DFT results

compound, system, theory, remark, result
reaction of H3O⁺(aq) with the SiO2 model cluster Si(OH)3-OSiH3 that hydrolyzes the Si–O bond, "extra explicit waters: 4, etchant: 1 M, mechanism: associative, path: alternative to the lowest found", LC-ωPBE-D3(BJ)/SMD//B3LYP-D4, "this method missed its lab check; probably too high, as the hydronium must stay beside the bond", Gibbs free energy of activation ΔG‡ at 25 °C for the greatest climb from the reactants or any previously reached minimum 93.5 kJ/mol
O vacancy close to the In0.5Ga0.5As(110)/Al2O3 interface, "within the amorphous Al2O3 network, 0.3 Å beyond interface 1, where the upper (110) surface of In0.5Ga0.5As joins it", TASK, one site in one model; one charge is only metastable; includes a wider rearrangement of the stack; the carrier is trapped on other atoms nearby; the same calculation in HSE06 missed its lab check, thermodynamic charge-state transition energy (+1/0) from the valence band top of In0.5Ga0.5As -0.21 eV